initially clean Mo(100) with 7.6 S atoms added per nm², recoil ejection of MoS from the surface, recoil of 10.25 eV along the outward normal given to the entire MoS group with the ligands it shares with neighbours, 9 Mo–Mo, 3 Mo–S and 4 S–Mo surface bonds, Mo 1.25 Å beneath the top atom, cell area 0.79 nm², 0 K, one trajectory / r2SCAN molecular dynamics / outward normal displacement Δz of MoS at 145.3 fs: 3.54 Å / outward normal displacement Δz of MoS at 181.69 fs: 4.03 Å / outward normal displacement Δz of MoS at 223.14 fs: 4.53 Å